Q: What does PBE0-D3(BJ)/SMD//B3LYP-D4 give for the aqueous reaction CH3C(O)OOH + GeH(GeH3)(SiH3)2 → CH3COOH + Ge(OH)(GeH3)(SiH3)2 (undissociated molecules at 1 mol/L in pure water, no explicit solvent) (remark: checked against only a few measurements)?
A: The ΔG_rxn at 25 °C is -340.3 kJ/mol.

Task: estimate the DLPNO-CCSD(T)/CBS//B3LYP-D4 plus ωB97M-V/SMD solvation result for the reaction Si(OH)2(CH3)(OSi(OH)3) + H2O2 → Si(OH)2(CH3)(OOH) + Si(OH)4 in aqueous solution (1 molar in pure water, molecules treated as undissociated, explicit solvent omitted) (remark: checked against only a few measurements).
Answer: ΔG_rxn at 25 °C 25.9 kJ/mol

Task: estimate the PBE0-D3(BJ)/SMD//B3LYP-D4 result for the aqueous transformation of the reactants H2O2 and Ga(OH)2(NHGaCl2(H2O))(H2O) into the products GaCl2(OOH)(H2O) and Ga(OH)2(NH2)(H2O) (1 molar in pure water, molecules treated as undissociated, explicit solvent omitted) (remark: checked against only a few measurements).
Answer: ΔG_rxn at 25 °C 20.1 kJ/mol

Task: estimate the ωB97M-V/C-PCM//B3LYP-D4 result for the aqueous reaction H14F2Si10 (SMILES F[Si]1(F)[SiH]2[SiH2][SiH]3[SiH2][SiH]([SiH2]2)[SiH2][SiH]1[SiH2]3) + NH2OH → H17F2NOSi10 (SMILES NO[Si](F)(F)[SiH]1[SiH2][SiH]2[SiH2][SiH2][SiH2][SiH]([SiH2]2)[SiH2]1) (1 molar in pure water, molecules treated as undissociated, explicit solvent omitted) (remark: checked against only a few measurements).
Answer: ΔG_rxn at 25 °C -66.4 kJ/mol

Task: estimate the ωB97M-V/SMD//B3LYP-D4 result for the reaction HF + SiF3(SiF3) → SiHF3 + SiF4 in aqueous solution (1 molar in pure water, molecules treated as undissociated, explicit solvent omitted) (remark: checked against only a few measurements; the continuum hydrates HF too weakly).
Answer: ΔG_rxn at 25 °C -167.1 kJ/mol and electronic energy difference ΔE_el (products minus reactants) -159.5 kJ/mol

Task: estimate the DLPNO-CCSD(T)/CBS//B3LYP-D4 plus ωB97M-V/SMD solvation result for the reaction Si(OH)(CH3)(OSiH3)2 + S(O)2(OH)(OOH) → Si(OH)(OCH3)(OSiH3)2 + H2SO4 in aqueous solution (1 molar in pure water, molecules treated as undissociated, explicit solvent omitted) (remark: checked against only a few measurements).
Answer: ΔG_rxn at 25 °C -352.1 kJ/mol

Q: What does ωB97M-V/SMD//B3LYP-D4 give for the conversion of H2O + Hf(OH)3(OHfF2(OH)) to HfF2(OH)2 + Hf(OH)4 in water (1 molar in pure water, molecules treated as undissociated, explicit solvent omitted) (remark: checked against only a few measurements)?
A: The ΔG_rxn at 25 °C is 4.8 kJ/mol and the electronic energy difference ΔE_el (products minus reactants) is 40.9 kJ/mol.

Q: What does ωB97M-V/SMD//B3LYP-D4 give for the reaction of H3PO4 with Si(OH)3(OIn(OH)2(H2O)) in aqueous solution to form P(O)(OH)2(OIn(OH)2(H2O)) and Si(OH)4 (1 molar in pure water, molecules treated as undissociated, explicit solvent omitted) (remark: checked against only a few measurements)?
A: The ΔG_rxn at 25 °C is -31.8 kJ/mol and the electronic energy difference ΔE_el (products minus reactants) is -36.6 kJ/mol.

Q: What does DLPNO-CCSD(T)/CBS//B3LYP-D4 plus ωB97M-V/SMD solvation give for the reaction H2O + HfF3(NH2) → NH3 + HfF3(OH) in aqueous solution (1 molar in pure water, molecules treated as undissociated, explicit solvent omitted) (remark: checked against only a few measurements)?
A: The ΔG_rxn at 25 °C is -73.7 kJ/mol.

Task: estimate the LC-ωPBE-D3(BJ)/SMD//B3LYP-D4 result for the aqueous reaction H3PO4 + Al(OH)2(NHAlF(OH)(H2O))(H2O) → P(O)(OH)2(OAlF(OH)(H2O)) + Al(OH)2(NH2)(H2O) (1 molar in pure water, molecules treated as undissociated, explicit solvent omitted) (remark: checked against only a few measurements).
Answer: ΔG_rxn at 25 °C -67.0 kJ/mol

Task: estimate the DLPNO-CCSD(T)/CBS//B3LYP-D4 plus ωB97M-V/SMD solvation result for the aqueous reaction H2O2 + Zn(OH)(SH)(H2O)2 → H2O + Zn(OH)(OSH)(H2O)2 (undissociated molecules at 1 mol/L in pure water, no explicit solvent) (remark: checked against only a few measurements).
Answer: ΔG_rxn at 25 °C -158.6 kJ/mol

Q: What does LC-ωPBE-D3(BJ)/SMD//B3LYP-D4 give for the aqueous exchange reaction with reactants H3PO4 + Ta(O)(OH)2(NHTa(O)(OH)2) and products Ta(O)(OH)2(OP(O)(OH)2) + Ta(O)(OH)2(NH2) (1 molar in pure water, molecules treated as undissociated, explicit solvent omitted) (remark: checked against only a few measurements)?
A: The ΔG_rxn at 25 °C is -56.0 kJ/mol.

Q: What does ωB97M-V/C-PCM//B3LYP-D4 give for the reaction SiH(CH3)3 + H2O → Si(OH)(CH3)3 + H2 in aqueous solution (1 molar in pure water, molecules treated as undissociated, explicit solvent omitted) (remark: checked against only a few measurements)?
A: The ΔG_rxn at 25 °C is -85.0 kJ/mol.

Q: What does DLPNO-CCSD(T)/CBS//B3LYP-D4 plus ωB97M-V/SMD solvation give for the reaction H2O + Ti(OH)3(OSiF3) → SiF3(OH) + Ti(OH)4 in aqueous solution (1 molar in pure water, molecules treated as undissociated, explicit solvent omitted) (remark: checked against only a few measurements)?
A: The ΔG_rxn at 25 °C is 18.6 kJ/mol.

Task: estimate the PBE0-D3(BJ)/SMD//B3LYP-D4 result for the reaction S(O)2(OH)(OOH) + Si(OH)3(GeH3) → H2SO4 + Si(OH)3(OGeH3) in aqueous solution (1 molar in pure water, molecules treated as undissociated, explicit solvent omitted) (remark: checked against only a few measurements).
Answer: ΔG_rxn at 25 °C -470.9 kJ/mol

Task: estimate the ωB97M-V/SMD//B3LYP-D4 result for the aqueous reaction H2O + C6H16OSi4 (SMILES O[Si]12C[SiH]3C[SiH](C[SiH](C3)C1)C2) → C6H18O2Si4 (SMILES C[SiH]1C[SiH]2C[SiH](C1)C[Si](O)(O)C2) (1 molar in pure water, molecules treated as undissociated, explicit solvent omitted) (remark: checked against only a few measurements).
Answer: ΔG_rxn at 25 °C -61.4 kJ/mol and electronic energy difference ΔE_el (products minus reactants) -88.9 kJ/mol